Cu4ScLa (10-10) in #191, t_film = 14.6 Å by rev-vdW-DF2 (remark: doubtful: it includes the strain energy of another functional's geometry) => surface energy 1.42 J/m2
monoclinic zinc diarsenide (001), t_film = 11.7 Å by PBEsol => surface energy 0.64 J/m2
Y3Ge2 (100) in #127, t_film = 7.5 Å by GAM (remark: doubtful: it includes the strain energy of another functional's geometry) => surface energy 1.34 J/m2
AuCsSe3 (001) in #15, t_film = 14.1 Å by PBEsol+D3(BJ) (remark: doubtful: it includes the strain energy of another functional's geometry) => surface energy 0.27 J/m2